According to RPBE, an O₂Si≡Si• centre near the SiO₂/Si(001) interface, model 2 (0.9 Å into the amorphous SiO2 from interface 1, total charge 0, reaction: Si• + NH3 → Si-NH2 + H) (remark: one path at one site in one model; the bonds that change differ from those named; the released atom ends up bonded, not free; not checked against measurements) has a TS energy referenced to the separated reactants, neutral dangling bond and gas-phase NH₃ of 1.12 eV.
At the DFT (r2SCAN) level, a Si dangling bond (backed by two Si and one O) near the interface of HfO2/SiO2 on Si(001) (0.6 Å into the Si from interface 1, the upper (001) face of Si against SiO2, total charge 0, reaction: Si• + NH3 → Si-NH2 + H) (remark: one path at one site in one model; the bonds that change differ from those named; the released atom ends up bonded, not free; may include a change elsewhere in the stack; not checked against measurements) shows a TS energy referenced to the separated reactants, neutral dangling bond and gas-phase NH₃ of 0.40 eV.
According to r2SCAN+rVV10, a Si dangling bond (backed by three O) near the interface of SiO2 on Si0.75Ge0.25(110) strained to Si (4.3 Å into the amorphous SiO2 from interface 2, total charge 0, reaction: Si• + NH3 → Si-NH2 + H) (remark: one path at one site in one model; the bonds that change differ from those named; an end point may not be fully relaxed; not checked against measurements) has a TS energy referenced to the separated reactants, neutral dangling bond and gas-phase NH₃ of -0.15 eV.
At the r2SCAN+rVV10 level, Si dangling bond with two Si and one O back bonds near the Si(001)/Al₂O₃ interface (0.6 Å into the Si from interface 1, the upper (001) face of Si against Al2O3, total charge 0, reaction: Si• + NH3 → Si-NH2 + H) (remark: one path at one site in one model; the bonds that change differ from those named; the released atom ends up bonded, not free; not checked against measurements) shows a TS energy referenced to the separated reactants, neutral dangling bond and gas-phase NH₃ of 0.21 eV and a final-state energy relative to the isolated neutral dangling bond and gas-phase NH₃ of -0.04 eV.